Simulation summary

Q: What does ωB97X-D3(BJ) give for the product complex for the gas-phase abstraction reaction RuH$_{2}$(PF$_{3}$)$_{4}$ + NH$_{2}$ → RuH(PF$_{3}$)$_{4}$ + NH$_{3}$ (doublet state)?
A: The distance between the Ru and H atoms whose bond is broken in the reaction is 3.28 angstrom, the MBO(Ru–H) for the bond broken during the reaction is 0.00, the d(N–H) for the bond formed by the reaction is 1.01 angstrom and the N-H Mayer bond order (bond formed by the reaction) is 0.98.